First-principles data

formula & system & theory & remark & result \\
\hline
free-standing (110) slab of polar orthorhombic (Pca21) ZrO$_2$ with 6 cation layers & polar axis [001], no adsorbates & HSE06 on r²SCAN+rVV10 geometries & not checked against measurements; the k-mesh can miss a band edge & E$_{ea}$ relative to the bulk conduction-band edge (mean of both sides) 1.29 eV \\
freestanding Hf$_{0.5}$Zr$_{0.5}$O$_2$ membrane with (100) faces and 7 cation layers, derived from the antipolar orthorhombic Pbca polymorph & indices based on a 10.0 × 5.2 × 5.1 Å unit cell, layered Hf/Zr ordering, bare surfaces & one-shot HSE06 on r²SCAN+rVV10 orbitals and geometries & not checked against measurements; the k-mesh can miss a band edge & electron affinity (EA) from the bulk conduction band minimum, higher-vacuum-level face 2.96 eV; electron affinity from the bulk CBM at the surface with the lower vacuum level 2.83 eV \\
a free-standing (100) film of 6 cation layers cut from anatase (I41/amd) TiO2 & bare & r²SCAN+rVV10 & not checked against measurements; the k-mesh can miss a band edge & E$_{ea}$ relative to the bulk conduction-band edge (mean of both sides) 4.89 eV \\
slab model of the monoclinic HfO$_2$ (111) surface (P21/c, free-standing, 6 cation layers) & unpassivated & r²SCAN+rVV10 & not checked against measurements; the k-mesh can miss a band edge & E$_{ea}$ relative to the bulk conduction-band edge (mean of both sides) 2.83 eV \\
substrate-free cubic CeO$_2$ film (Fm-3m fluorite phase, (110) orientation, 8 cation layers) & 42 Å² surface cell, 2 H$_2$O added to each of the top and bottom faces & r²SCAN+rVV10 & not checked against measurements; sensitive to the arrangement of H; the k-mesh can miss a band edge & E$_{ea}$ relative to the bulk conduction-band edge (mean of both sides) 3.58 eV \\
3-cation-layer free-standing (11$\bar{2}$0) slab of hexagonal wurtzite GaN (P63mc) & unpassivated & HSE06 on r²SCAN+rVV10 geometries & not checked against measurements; the k-mesh can miss a band edge & E$_{ea}$ relative to the bulk conduction-band edge (mean of both sides) 3.05 eV \\